| compound | system | functional | remark | quadrupole coupling C_Q of ¹⁷O [MHz] | field-gradient asymmetry η |
|---|---|---|---|---|---|
| low-density amorphous InGaZnO4 (4.75 g/cm³) | O atom (neighbours Ga at 1.94 Å (which has 4 O), Zn at 2.00 Å (4 O), In at 2.17 Å (5 O), In at 2.25 Å (5 O); 1.8 Å from the defect) at an O vacancy (charge +2; the missing O was bonded to 2 In and 1 Ga; nearest metals Ga at 1.7 Å, In at 2.5 Å, In at 2.7 Å, Zn at 3.1 Å and In at 3.4 Å) | HSE06 on r²SCAN geometries | such values missed their lab check; a learned potential made the glass | -2.41 | 0.29 |